Simulation summary

the reaction Ru(PhEt)(chd)* + O* → Ru(cyclo[C(CH2CH2)CHCHCHCHCH])(chd)* + OH* on Ru(10-15), PhEt: ethylbenzene, chd: 1,3-cyclohexadiene
functional: rev-vdW-DF2
remark: this method puts whole depositions too far uphill; a bond is so stretched that an adsorbate may be little more than its pieces
reaction energy E_rxn, non-interacting separate adsorbates: 0.49 eV

CH3C(CH)O* → CH3CCH* + O* on Ni/Si-terminated NiSi(111)
functional: rev-vdW-DF2
remark: not checked against measurements
reaction energy E_rxn, non-interacting separate adsorbates: -0.78 eV

the reaction CH3CH2CH2CH2* → CH3CH2CH2CH* + H* on Ni(111)
functional: RPBE//rev-vdW-DF2
remark: not checked against measurements
reaction energy E_rxn, non-interacting separate adsorbates: -0.27 eV

the reaction HCHO* → HCO* + H* on N/Ti-terminated TiN(100)
functional: RPBE//rev-vdW-DF2
remark: not checked against measurements
reaction energy E_rxn, non-interacting separate adsorbates: 1.15 eV

reaction AlH(Cp)* → AlH* + (Cp)* on Al-terminated Al3Ta(110)
functional: optB88-vdW//rev-vdW-DF2
remark: this method puts whole depositions too far uphill
reaction energy E_rxn, non-interacting separate adsorbates: 0.52 eV

the reaction SiH3F* → SiH3* + F* on Si-terminated PtSi(011) (axes b < a < c)
functional: optB88-vdW//rev-vdW-DF2
remark: not checked against measurements
reaction energy E_rxn, non-interacting separate adsorbates: -1.30 eV

the reaction Co(Cp)* + H* → Co* + CpH* on Co/Si-terminated CoSi(100)
functional: RPBE//rev-vdW-DF2
remark: this method puts whole depositions too far uphill
reaction energy E_rxn, non-interacting separate adsorbates: 1.51 eV

Si0.5Ge0.5(100)-(2×1), with one H on each dimer atom, etch step (*Ge)2(*SiH)GeH + O(g) → (*Ge)2(*SiH)Ge• + OH(g) (O• taking H), 1.22 nm² cell
functional: RPBE//r²SCAN+rVV10
remark: not checked against measurements; one random arrangement of the alloy; other bonds change too
E_rxn (non-interacting products minus non-interacting reactants): -1.61 eV

Cl–Si bond cleavage in adsorbed SiCl on Rh(211), leaving Cl* and Si*
functional: RPBE//rev-vdW-DF2
remark: not checked against measurements
reaction energy E_rxn, non-interacting separate adsorbates: -0.28 eV

the reaction SiI3OC(CH3)(CHC(CH3)(O))* → SiI2OC(CH3)(CHC(CH3)(O))* + I* on Si-terminated NiSi2(111)
functional: r²SCAN+rVV10//rev-vdW-DF2
remark: not checked against measurements; a lower, chelated state may have been missed
reaction energy E_rxn, non-interacting separate adsorbates: -1.24 eV

reaction Mo(CH2CHCH2)(Cp)* → Mo(CH2CHCH2)* + (Cp)* on Mo(321)
functional: optB88-vdW//rev-vdW-DF2
remark: this method puts whole depositions too far uphill
reaction energy E_rxn, non-interacting separate adsorbates: -0.38 eV

Ir(111) with 1.0 Cl/nm² on the terrace, etch step *Ir + *Cl → IrCl(g) (the Ir is an adatom, and takes Cl from the terrace), surface unit cell of 1.02 nm²
functional: r²SCAN+rVV10
remark: not checked against measurements
ΔE_rxn before desorption of the products: -0.37 eV
ΔEr to the lowest-energy adsorbed product found: -1.03 eV

the reaction SiH3SiHSiH3* → SiH3SiH* + SiH3* on Si-terminated TaSi2(10-12)
functional: r²SCAN+rVV10//rev-vdW-DF2
remark: not checked against measurements; an adsorbate has partly split
reaction energy E_rxn, non-interacting separate adsorbates: -0.97 eV

*SiCl2N(CH3)2 → *SiClN(CH3)2 + *Cl on t-MoSi2(112) (tetragonal phase, Si-terminated)
functional: optB88-vdW//rev-vdW-DF2
remark: not checked against measurements
reaction energy E_rxn, non-interacting separate adsorbates: -0.07 eV

SiOCH model surface of methylated a-SiO2 (2.8 Si-CH3/nm², 1.4 OH/nm²), reaction Ru(tmm)(CO)3 → Ru(tmm)(CO)2* + CO (Ru(tmm)(CO)3 = tricarbonyl(trimethylenemethane)ruthenium) at a full inhibitor layer of 1,3-dimethylimidazol-2-ylidene (bound by IMe + H* → C5H9N2*; 0.7 per nm²), 1.45 nm² surface unit cell
functional: ωB97M-V//r²SCAN+rVV10
remark: not checked against measurements; one patch of a glass that a learned potential made; the slab may have a lower form
final-state energy with products adsorbed, relative to reactants at infinite separation: 0.49 eV
reaction energy to the fully separated products, referenced to the separated reactants: 0.70 eV

ZrO2(-111) (monoclinic, fluorinated surface, 18.0 F/nm²), ligand transfer F* + Hacac → acac* + HF, which hands acac to a top Zr atom (originally bonded to 5 F and 3 O), surface unit cell of 1.33 nm²
functional: RPBE//r²SCAN+rVV10
remark: not checked against measurements; other bonds change too; the starting site has a lower form; the surface is metastable, as it has a lower form
energy of the separated products relative to the separated reactants: 1.28 eV
energy of reaction from the isolated reactants to the adsorbed products, without desorption: 1.07 eV
E_des of the gaseous product: 0.21 eV

bare cobalt(0001), reaction Ru(tmm)(CO)3 → Ru(tmm)(CO)2* + CO* (Ru(tmm)(CO)3 = tricarbonyl(trimethylenemethane)ruthenium) at a full inhibitor layer of acetylacetone (enol) (bound by Hacac → C5H7O2* + ½ H2; 2.7 per nm²), 1.47 nm² surface unit cell
functional: r²SCAN+rVV10
remark: not checked against measurements; the inhibitors move aside, over an unknown barrier
final-state energy with products adsorbed, relative to reactants at infinite separation: -0.18 eV

pristine tetragonal SrTiO3(001) with TiO2 termination, etch step *OH + *OH → *O + H2O(g) (H2O forming from OH and a neighbouring OH; once the site has reacted with 2 HBr), surface unit cell of 1.21 nm²
functional: rev-vdW-DF2//r²SCAN+rVV10
remark: not checked against measurements; other bonds change too; the initial surface may have a lower form
reaction energy to separated products at the most favorable site found: 1.26 eV

bond scission of adsorbed CCCHCO that gives CHCC* and CO* on the Si-terminated (111) surface of CoSi2
functional: RPBE//rev-vdW-DF2
remark: not checked against measurements
reaction energy E_rxn, non-interacting separate adsorbates: -0.37 eV

NH2/NH-terminated amorphous Si3N4 (4.3 NH2/nm², 4.3 NH/nm²), reaction N-H* + HfCl4 → N-HfCl3* + HCl at a full inhibitor layer of butanoic acid (bound by nPrCOOH + NH2* → C4H7O2* + NH3; 4.3 per nm²), 1.16 nm² surface unit cell
functional: HSE06-D3(BJ)//r²SCAN+rVV10
remark: not checked against measurements; its edge-sharing tetrahedra may be unusually reactive; one patch of a glass that a learned potential made; the slab has a lower form
reaction energy to the fully separated products, referenced to the separated reactants: -0.27 eV

clean AlAs(001)-β2(2×4), reaction 2 As (top layer) → As2(g) + a dimer vacancy (desorption of a group V dimer) at the two atoms of one dimer (bare As and bare As), upper dimer, 2.57 nm² supercell
functional: ωB97M-V//r²SCAN+rVV10
remark: not checked against measurements; for the first to leave a perfect terrace
overall reaction energy, products separated: 4.26 eV

a-Al2O3 with a surface OH coverage of 7.2 per nm², reaction C4H11O3Si* + H* → C4H10 + H2O3Si* at a full inhibitor layer of butyltrihydroxysilane (bound by Si(nBu)(OH)3 + OH* → SiC4H11O3* + H2O; 3.6 per nm²), 1.11 nm² surface unit cell
functional: r²SCAN+rVV10
remark: this method missed its lab check on layers' densities and losses; one patch of a glass that a learned potential made; the slab has a lower form
heat of reaction at the DFT energy level (ΔE), to adsorbed products: -0.43 eV
E_rxn, separated final state: -0.05 eV
by-product desorption energy: 0.38 eV

SiCl* dissociation to Cl* and Si* on δ-Ni2Si(100) with Ni termination (indexed with b < a < c)
functional: rev-vdW-DF2
remark: not checked against measurements; the surface itself rearranges
reaction energy E_rxn, non-interacting separate adsorbates: -0.21 eV

surface reaction Al(CH3)2Cl_ads → Al(CH3)Cl_ads + CH3_ads at the Al/Sc-terminated (111) surface of Al3Sc
functional: RPBE//rev-vdW-DF2
remark: this method puts whole depositions too far uphill
reaction energy E_rxn, non-interacting separate adsorbates: -0.05 eV